Calculations on the F-43m GaAs(110)/P4_12_12 SiO2(100) interface with r2SCAN+rVV10 with HSE06 band edges yield a valence offset (film less substrate) of 3.43 eV and a conduction offset (film less substrate) of -2.81 eV.
Calculations on the R-3m NaHoS2(10-11)/Pnma Ca2Si(001) interface with r2SCAN+rVV10 with HSE06 band edges (remark: 4f levels left out) yield a valence offset (film less substrate) of -2.78 eV and a conduction offset (film less substrate) of -0.350 eV.
Calculations on the Pm-3m CsPbBr3(110)/F-43m NbRuSb(110) interface with r2SCAN+rVV10 with HSE06 band edges yield a valence offset (film less substrate) of -0.105 eV and a conduction offset (film less substrate) of -0.0759 eV.
Calculations on P3121 Se(10-10) on Pmc21 InGaN2(010) [wurtzite (10-10)] with r2SCAN+rVV10 with HSE06 band edges yield a valence offset (film less substrate) of 0.989 eV and a conduction offset (film less substrate) of 0.970 eV.
Calculations on the Fm-3m CaSe(100)/Fd-3m Ge(100) interface, coincidence cell 4 with r2SCAN+rVV10 with HSE06 band edges yield a valence offset (film less substrate) of -1.75 eV and a conduction offset (film less substrate) of 0.424 eV.
With r2SCAN+rVV10 with HSE06 band edges, we obtain for the R-3m Ca2AsI(10-14)/P-4m2 CdZnTe2(001) [zincblende (100)] interface a valence offset (film less substrate) of -0.339 eV and a conduction offset (film less substrate) of 0.236 eV.
With r2SCAN+rVV10 with HSE06 band edges, we obtain for the P-4m2 AlGaAs2(100) [zincblende (110)]/Pm-3m BaSnO3(110) interface a valence offset (film less substrate) of 3.04 eV and a conduction offset (film less substrate) of 2.21 eV.
With r2SCAN+rVV10 with HSE06 band edges, we obtain for the Pna2_1 MgGeN2(010)/I-4 Cu2ZnSnS4(001) interface, coincidence cell 3 a valence offset (film less substrate) of -1.33 eV and a conduction offset (film less substrate) of 1.51 eV.
With r2SCAN+rVV10 with HSE06 band edges, we obtain for the R-3c AlF3(10-14)/Fm-3m K2PtCl6(110) interface a valence offset (film less substrate) of -4.31 eV and a conduction offset (film less substrate) of 3.51 eV.
With r2SCAN+rVV10 with HSE06 band edges, we obtain for the C2/c Bi2Ti4O11(100)/I-4 ZnAl2Se4(001) interface a valence offset (film less substrate) of -1.85 eV and a conduction offset (film less substrate) of -1.53 eV.
Calculations on the P-3m1 BaMg2P2(0001)/Fd-3m Si(110) interface, coincidence cell 3 with r2SCAN+rVV10 with HSE06 band edges yield a valence offset (film less substrate) of -0.559 eV and a conduction offset (film less substrate) of 0.0813 eV.
With r2SCAN+rVV10 with HSE06 band edges, we obtain for P4/nmm CaHBr(001) on Fd-3m Ge(110), fit 2 a valence offset (film less substrate) of -2.86 eV and a conduction offset (film less substrate) of 1.62 eV.
Calculations on Fm-3m BaSe(100) on Fdd2 PtF4(010) with r2SCAN+rVV10 with HSE06 band edges yield a valence offset (film less substrate) of 2.04 eV and a conduction offset (film less substrate) of 1.40 eV.
With r2SCAN+rVV10 with HSE06 band edges, we obtain for F-43m HoAuSn(110) on Pbcn AlTaO4(010) (remark: 4f levels left out) a valence offset (film less substrate) of 4.33 eV and a conduction offset (film less substrate) of -0.614 eV.
Calculations on the Fm-3m CsF(110)/Cmcm KCuO2(110) interface, coincidence cell 3 with r2SCAN+rVV10 with HSE06 band edges yield a valence offset (film less substrate) of -1.79 eV and a conduction offset (film less substrate) of 2.61 eV.
Calculations on the R-3m KYS2(10-11)/Fd-3m Si(100) interface with r2SCAN+rVV10 with HSE06 band edges yield a valence offset (film less substrate) of -1.84 eV and a conduction offset (film less substrate) of 0.291 eV.